[PBE+D4] cinnabar HgTe, substitutional In on the Hg site (InHg), site fraction 1/12: calculated largest energy gap near the Fermi level = 0.380 eV, calculated HOMO-LUMO gap = 0.000 eV; vs measured: undoped HgTe (F-43m): band gap = 0.0 eV (300 K)
[PBEsol] KBiS2 [P4/mmm], (110)-oriented surface, 14.8 Å slab: avg. NN distance r_NN = 2.799 Å, distance between the top and bottom atomic planes of the slab = 12.93 Å, minimum distance between any two atoms = 2.668 Å
[PBEsol] Mg3ZnF8 [Immm]: density ρ = 3.622 g cm⁻³, avg. NN distance r_NN = 1.992 Å, a-axis lattice constant = 6.153 Å, lattice constant b = 6.568 Å, c-axis length = 6.586 Å, avg. distance from Zn to its 6 NNs = 2.036 Å
[PBEsol] Fe5Co2Ni3 [P2/m], (110) surface, 4.3 Å film: DOS within ~0.2 eV of E_F = 1.023 states/eV per atom, electron spin polarization in an energy window around E_F = -66.50 %, highest spin moment of any atom = 2.798 μ_B